Computed values

Task: estimate the scalar-relativistic PBE0 result for an isolated pair of neutral Si and Zn atoms (lowest electronic state found, relative to the separate atoms) (remark: not checked against measurements).
Answer: two-body interaction energy at 1.1 Å separation 40.07 eV, two-body interaction energy at 1.2 Å separation 26.61 eV, two-body interaction energy at 1.3 Å separation 17.75 eV, two-body interaction energy at 1.4 Å separation 11.69 eV, two-body interaction energy at 1.5 Å separation 7.495 eV and two-body interaction energy at 1.6 Å separation 4.575 eV

Q: What does scalar-relativistic MP2 give for a neutral F atom interacting with a neutral Kr atom in vacuum (state: lowest found, energy reference: free atoms) (remark: not checked against measurements)?
A: The two-body interaction energy at 0.15 Å separation is 10736.7 eV, the two-body interaction energy at 0.2 Å separation is 6248.5 eV, the two-body interaction energy at 0.25 Å separation is 4000.7 eV, the two-body interaction energy at 0.3 Å separation is 2635.6 eV, the two-body interaction energy at 0.35 Å separation is 1793.6 eV and the two-body interaction energy at 0.4 Å separation is 1260.1 eV.

Q: What does scalar-relativistic r2SCAN give for a neutral S atom interacting with a neutral Ni atom in vacuum (state: lowest found, energy reference: free atoms) (remark: not checked against measurements)?
A: The two-body interaction energy at 0.5 Å separation is 856.9 eV, the two-body interaction energy at 0.6 Å separation is 491.7 eV, the two-body interaction energy at 0.7 Å separation is 272.8 eV, the two-body interaction energy at 0.8 Å separation is 152.3 eV, the two-body interaction energy at 0.9 Å separation is 88.42 eV and the two-body interaction energy at 1 Å separation is 53.01 eV.

Task: estimate the scalar-relativistic ωB97M-V result for a neutral Kr atom interacting with a neutral Bi atom in vacuum (state: lowest found, energy reference: free atoms) (remark: not checked against measurements; lacks spin-orbit coupling, which matters here).
Answer: two-body interaction energy at 1.8 Å separation 14.99 eV, two-body interaction energy at 2 Å separation 7.662 eV, two-body interaction energy at 2.2 Å separation 4.088 eV, two-body interaction energy at 2.4 Å separation 2.381 eV, two-body interaction energy at 2.6 Å separation 1.602 eV and two-body interaction energy at 2.8 Å separation 0.995 eV

Task: estimate the scalar-relativistic LDA result for an isolated pair of neutral Ne and Br atoms (lowest electronic state found, relative to the separate atoms) (remark: not checked against measurements).
Answer: two-body interaction energy at 0.15 Å separation 11552.3 eV, two-body interaction energy at 0.2 Å separation 6722.4 eV, two-body interaction energy at 0.25 Å separation 4273.8 eV, two-body interaction energy at 0.3 Å separation 2806.5 eV, two-body interaction energy at 0.35 Å separation 1906.3 eV and two-body interaction energy at 0.4 Å separation 1336.8 eV

Task: estimate the scalar-relativistic ωB97M-V result for a neutral Xe atom interacting with a neutral Ba atom in vacuum (state: lowest found, energy reference: free atoms) (remark: not checked against measurements).
Answer: two-body interaction energy at 0.8 Å separation 822.6 eV, two-body interaction energy at 0.9 Å separation 535.9 eV, two-body interaction energy at 1 Å separation 358.8 eV, two-body interaction energy at 1.1 Å separation 249.2 eV, two-body interaction energy at 1.2 Å separation 178.3 eV and two-body interaction energy at 1.3 Å separation 130.0 eV

Q: What does scalar-relativistic r2SCAN give for a neutral Mn atom interacting with a neutral I atom in vacuum (state: lowest found, energy reference: free atoms) (remark: not checked against measurements)?
A: The two-body interaction energy at 1.3 Å separation is 47.43 eV, the two-body interaction energy at 1.4 Å separation is 30.99 eV, the two-body interaction energy at 1.5 Å separation is 19.70 eV, the two-body interaction energy at 1.6 Å separation is 12.15 eV, the two-body interaction energy at 1.8 Å separation is 3.645 eV and the two-body interaction energy at 2 Å separation is -0.139 eV.

Q: What does scalar-relativistic CCSD(T) give for a neutral Ca atom interacting with a neutral Mo atom in vacuum (state: lowest found, energy reference: free atoms) (remark: not checked against measurements)?
A: The two-body interaction energy at 0.8 Å separation is 313.6 eV, the two-body interaction energy at 0.9 Å separation is 191.2 eV, the two-body interaction energy at 1 Å separation is 122.0 eV, the two-body interaction energy at 1.1 Å separation is 78.93 eV, the two-body interaction energy at 1.2 Å separation is 52.02 eV and the two-body interaction energy at 1.3 Å separation is 34.12 eV.

Q: What does scalar-relativistic CCSD(T) give for a neutral F atom interacting with a neutral Se atom in vacuum (state: lowest found, energy reference: free atoms) (remark: not checked against measurements)?
A: The two-body interaction energy at 0.15 Å separation is 10195.5 eV, the two-body interaction energy at 0.2 Å separation is 5876.9 eV, the two-body interaction energy at 0.25 Å separation is 3778.1 eV, the two-body interaction energy at 0.3 Å separation is 2491.2 eV, the two-body interaction energy at 0.35 Å separation is 1689.1 eV and the two-body interaction energy at 0.4 Å separation is 1180.4 eV.

Q: What does scalar-relativistic MP2 give for a neutral Be atom interacting with a neutral Sc atom in vacuum (state: lowest found, energy reference: free atoms) (remark: not checked against measurements; less sure, as one determinant describes the pair poorly)?
A: The two-body interaction energy at 1.3 Å separation is 8.279 eV, the two-body interaction energy at 1.8 Å separation is 2.069 eV and the two-body interaction energy at 2.2 Å separation is 0.852 eV.

Q: What does scalar-relativistic MP2 give for a neutral Mn atom interacting with a neutral In atom in vacuum (state: lowest found, energy reference: free atoms) (remark: not checked against measurements; less sure, as one determinant describes the pair poorly)?
A: The two-body interaction energy at 1.4 Å separation is 31.01 eV.

Q: What does scalar-relativistic r2SCAN give for a neutral P atom interacting with a neutral Cl atom in vacuum (state: lowest found, energy reference: free atoms) (remark: not checked against measurements)?
A: The two-body interaction energy at 1 Å separation is 72.65 eV, the two-body interaction energy at 1.1 Å separation is 45.57 eV, the two-body interaction energy at 1.2 Å separation is 27.19 eV, the two-body interaction energy at 1.3 Å separation is 15.18 eV, the two-body interaction energy at 1.4 Å separation is 7.507 eV and the two-body interaction energy at 1.5 Å separation is 2.700 eV.

Task: estimate the scalar-relativistic r2SCAN result for a neutral H atom interacting with a neutral Al atom in vacuum (state: lowest found, energy reference: free atoms) (remark: not checked against measurements).
Answer: two-body interaction energy at 0.25 Å separation 216.4 eV, two-body interaction energy at 0.3 Å separation 149.1 eV, two-body interaction energy at 0.35 Å separation 108.4 eV, two-body interaction energy at 0.4 Å separation 82.28 eV, two-body interaction energy at 0.45 Å separation 64.40 eV and two-body interaction energy at 0.5 Å separation 51.37 eV

Task: estimate the scalar-relativistic ωB97M-V result for a neutral H atom interacting with a neutral Sn atom in vacuum (state: lowest found, energy reference: free atoms) (remark: not checked against measurements).
Answer: two-body interaction energy at 0.6 Å separation 67.38 eV, two-body interaction energy at 0.7 Å separation 41.20 eV, two-body interaction energy at 0.8 Å separation 25.60 eV, two-body interaction energy at 0.9 Å separation 15.56 eV, two-body interaction energy at 1 Å separation 8.942 eV and two-body interaction energy at 1.1 Å separation 4.556 eV

Task: estimate the scalar-relativistic LDA result for a neutral N atom interacting with a neutral Ba atom in vacuum (state: lowest found, energy reference: free atoms) (remark: not checked against measurements).
Answer: two-body interaction energy at 1.1 Å separation 35.90 eV, two-body interaction energy at 1.2 Å separation 19.61 eV, two-body interaction energy at 1.3 Å separation 9.736 eV, two-body interaction energy at 1.4 Å separation 3.825 eV, two-body interaction energy at 1.5 Å separation 0.319 eV and two-body interaction energy at 1.6 Å separation -1.739 eV

Task: estimate the scalar-relativistic r2SCAN result for a neutral Mn atom interacting with a neutral Hg atom in vacuum (state: lowest found, energy reference: free atoms) (remark: not checked against measurements).
Answer: two-body interaction energy at 0.7 Å separation 762.9 eV, two-body interaction energy at 0.8 Å separation 444.5 eV, two-body interaction energy at 0.9 Å separation 271.1 eV, two-body interaction energy at 1 Å separation 171.5 eV, two-body interaction energy at 1.1 Å separation 112.0 eV and two-body interaction energy at 1.2 Å separation 75.28 eV